First-principles data

Task: estimate the rVV10 result for Sn₂VS₆ [R-3].
Answer: density of states within about 0.2 eV of the Fermi energy 0.466 states/eV per atom, G_VRH 20.49 GPa, VRH-averaged elastic modulus E 52.68 GPa, elastic stiffness coefficient c11 117.5 GPa, elastic stiffness coefficient c12 34.87 GPa and elastic stiffness coefficient c13 23.63 GPa

Q: What does r2SCAN-L give for L10 iron platinum (+3% [100] uniaxial strain) (remark: doubtful)?
A: The energy difference ΔE with respect to the unstrained lattice is 8.241 meV per atom.

Q: What does DFT (r2SCAN) give for ZnHg₂CdS₄ [Cm]?
A: The ΔH_f is -0.55 eV per atom.

Q: What does r2SCAN+D3(BJ) give for Pt₂SnS₄Se₂ [P3m1] (+3% axial strain along [1-100] at fixed cross-section)?
A: The lowest optical phonon frequency at Γ (imaginary shown as negative) is 20.24 cm⁻¹.